Computed values

We ran HSE06 ΔSCF on r²SCAN+rVV10 geometries on an N atom (in F4H2MoN; bonded to 2 H and Mo) of the adsorbed product of the step N-MoF5* + NH3 → N-MoF4(NH2)* + HF (earlier: MoF6 binds at N-H and loses F as HF) on (0001) surface of β-Si3N4 with NH2 and NH coverages of 6.0 and 6.0 nm⁻² (coverage 0.67 × 10¹⁴ cm⁻²) (remark: its lab check passed, but had no case like this; the product may have lower forms; less sure, as electrons probably drifted into a level that the hole pulls down) and found that its nitrogen 1s ionisation energy referred to the adsorbate-free surface's vacuum level after calibration against a single measured line is 402.00 eV and its N 1s binding energy shift relative to the substrate peak is 1.56 eV.

When gaseous [GaH2(OtBu)]2 is calculated with PBE0-D3(BJ), the Ga-H internuclear separation (center-ligand) is 1.553 Å, the Ga-O internuclear separation (center-ligand) is 1.941 Å, the intrinsic atomic orbital charge on the central Ga is 0.65 e, the Q_Bader of the central Ga is 1.47 e and the M–M distance, where M is the central atom is 2.977 Å.

We ran r²SCAN+rVV10 on the reaction Si-H + H2O → Si-OH + H2 of one molecule with one Si-H bond in amorphous SiN:H containing 20 at.% hydrogen (modeled as Si44N62H26) (at one 1.48 Å bond picked as typical, with the attacked Si bonded to H at 1.48, N at 1.73, N at 1.74 and N at 1.81 Å, and the leaving H to 1 Si, with the molecule beside it, before it reacts) (remark: the glass is a bond-switching model) and found that its r(Si_attacked–H_leaving) is 1.49 Å, its d(Si–O) between the attacked atom and the O from the molecule is 3.42 Å, its O(molecule)–H(transferred) distance is 0.97 Å and its internuclear distance r between the leaving and transferred H atoms is 2.02 Å.

We ran hybrid DFT (HSE06) on lanthanum substituted for hafnium in a stack of orthorhombic Hf0.5Zr0.5O2 sandwiched between tungsten (001) electrodes (2.4 Å off the electrode's outermost plane at interface 1, site: 6 O, 7.5×10¹³ per cm²) (remark: one site in one model; includes another atom's leaving its site; a hybrid's energy for a metal is a doubtful reference; not checked against measurements) and found that its E_form at the electrode EF vs. dhcp La and hcp Hf is -0.65 eV.

We ran HISS on F on O's site in amorphous InGaZnO4 (cooled at 270 K/ps) (at an O site originally bonded to Ga at 1.83 Å, Zn at 2.02 Å, In at 2.14 Å, In at 2.21 Å) (remark: a learned potential made the glass; not checked against measurements; one site in one model) and found that its reaction energy ΔE for V_O (charge 0) + ½F2 → filled site (charge +1) with EF at the conduction band minimum (negative if favourable) is -4.18 eV and its reaction energy ΔE for V_O (charge +2) + ½F2 → filled site (charge +1) with EF at the conduction band minimum (negative if favourable) is -5.31 eV.

When the gas-phase reaction TeH(tBu) → Te + isobutane is calculated with transition-state theory on ωB97M(2)//PBE0-D3(BJ) (remark: not checked against measurements; the products need a change of spin), the log10 of the high-pressure-limit unimolecular rate constant k∞ in s⁻¹ at 200 °C is -4.8, the log10 of the high-pressure-limit unimolecular rate constant k∞ in s⁻¹ at 300 °C is -1.6 and the log10 of the high-pressure-limit unimolecular rate constant k∞ in s⁻¹ at 400 °C is 0.6.

When the N-Si pair (N_As–Si_Ga) in zinc-blende gallium monoarsenide [F-43m] (charge -1, atom: Si with 1 N at 1.72 Å, 1 Ga at 2.48 Å and 2 As at 2.57 Å, part of the defect) is calculated with HSE06 ΔSCF on r²SCAN geometries (remark: such values missed their lab check; one k-point can split like atoms by about 0.3 eV; the frozen core may make Si's shifts 10 to 20% too large), the Si 2p BE shift referenced to the silicon-on-gallium defect with charge +1 is -0.91 eV.

When Al at the Σ7 (0001) twist grain boundary in hcp Ru (one solute atom per 1.33 nm²) is calculated with RPBE (remark: the same calculation in r2SCAN missed its lab check), the solute binding energy at the most stable site relative to a substitutional site in bulk Ru, negative if bound is -0.52 eV.

When a freestanding 1.18-nm-thick (001)-oriented thin film of niobium monoarsenide [I41md] (thickness: 8 atomic layers, surfaces: nonequivalent, top termination: Nb) is calculated with RPBE on rescaled r²SCAN geometries, the DOS at EF is 0.426 states/(eV atom).

We ran r²SCAN+rVV10 on MoO2Cl2 adsorbed on a full inhibitor layer of acetylacetone (enol) (bound by Hacac → C5H7O2* + ½ H2; 3.3 per nm²), less one molecule per cell, on bare Mo(110) slab (slab cell with a surface area of 1.54 nm²) (remark: not checked against measurements) and found that its molecular adsorption energy (negative if bound) is -3.30 eV.

We ran r²SCAN with a full core hole on an O atom (neighbours Ga at 1.82 Å (which has 4 O), Zn at 1.95 Å (4 O), In at 2.23 Å (5 O)) in amorphous 4:2:3 indium-gallium-zinc oxide (defect-free, melt-quenched sample 2, broadened by 1 eV, energy scale aligned to the experimental peak of ZnO) (remark: such values missed their lab check; a learned potential made the glass) and found that its E_onset (O K-edge, σ = 0.25 Mb) is 531.91 eV, its O K-edge XAS centroid (528–548 eV) is 538.50 eV, its E_peak (O K-edge XAS, peak 1 of 3) is 535.2 eV, its energy position of oxygen K-edge XANES peak 2 of 3 is 540.0 eV and its energy of the 3rd of 3 absorption maxima at the oxygen K edge is 543.4 eV.

When the reaction O-H* + HfCp(NMe2)3 → O-Hf(C5H5)(NMe2)2* + HNMe2 (HfCp(NMe2)3 = (cyclopentadienyl)tris(dimethylamido)hafnium) at a full inhibitor layer of (dimethylamino)trimethylsilane (bound by SiMe3(NMe2) + H* → SiC3H9* + C2H7N; 2.8 per nm²) on amorphous SiO2 with 4.1 OH per 100 Å² of surface (slab cell with a surface area of 1.45 nm²) is calculated with r²SCAN+rVV10 (remark: not checked against measurements; from a constrained structure, not a true saddle; one patch of a glass that a learned potential made; the slab has a lower form), the transition-state energy relative to the separated reactants is 1.49 eV, the activation energy from the adsorbed state is 2.13 eV and the transition-state energy difference between the inhibited and uninhibited surfaces (inhibited − uninhibited, each at its best site) is 3.08 eV.